Formula  Symmetry  Case  Functional  Remark  Result
In2SeS  P-3m1  sheet, 3 layers  r2SCAN+D3(BJ)  doubtful  E_vac − E_CBM 4.65 eV
rhombohedral ordered Cd0.5Zn0.5Te(11-20)  R3m  d_slab = 9.0 Å  DFT-PBE  -  ionization energy 5.29 eV
α-Sr2CrO4(001)  I4/mmm  d_slab = 6.4 Å  PET-OMat-S (machine-learned potential)  -  specific surface energy 0.53 J/m2
1T-NiTe2  P-3m1  (11-20) surface, 9.7 Å film  SevenNet-0 (machine-learned potential)  -  specific surface energy 0.40 J/m2
trigonal Au3AgIn(11-20)  P3m1  d_slab = 6.9 Å  DFT-r2SCAN  -  work function φ 4.59 eV
tetragonal Nb5Te4  I4/m  neutral H interstitial (H_{i}), 27-atom supercell, Nb-rich conditions  r2SCAN+rVV10  doubtful: it includes the strain energy of another functional's geometry  defect formation enthalpy ΔHf 0.00 eV
rhombohedral ordered SrS0.25Se0.75(10-10)  R-3m  d_slab = 5.0 Å  DFT-PBEsol  -  ionization energy 3.47 eV
Cd5SSe2Te2  R3m  -  Stillinger-Weber (force field)  -  G_VRH 25.89 GPa; E_Hill 65.99 GPa; second-order elastic constant C11 83.27 GPa; second-order elastic constant C12 31.01 GPa; second-order elastic constant C13 29.51 GPa; second-order elastic constant C33 92.31 GPa